Computed values

A Zn atom (bonded to 4 O; 3.74 Å from the defect) at an O vacancy holding one H (charge +1; as H on metal; the missing O was bonded to 1 In, 1 Ga and 1 Zn; nearest metals In at 2.1 Å, Zn at 2.4 Å, Ga at 3.3 Å, In at 3.5 Å and Zn at 3.7 Å) in amorphous InGaZnO4 of low density (5.24 g/cm³) was studied in r2SCAN meta-GGA (remark: such values missed their lab check; a learned potential made the glass; includes a lasting rearrangement of the glass; the sign means little, as η is near 1), where its quadrupole coupling C_Q of ⁶⁷Zn equals 18.0 MHz and its field-gradient asymmetry η equals 0.98.